Simulation summary

DFT-r2SCAN run on TiB4O2N4 (P3) finished: density ρ = 2.67 g/cm^3, ΔE vs. competing phases = 53 meV per atom, cohesion energy = 6.79 eV per atom